Simulation summary

Mn/Ir(111) (single adatom, 1.5% biaxial tensile strain)
functional: RPBE
remark: the same calculation in r2SCAN+rVV10 missed its lab check on metal adatoms
adatom adsorption energy, E_ads = E(slab+atom) − E(slab) − E(atom): -3.378 eV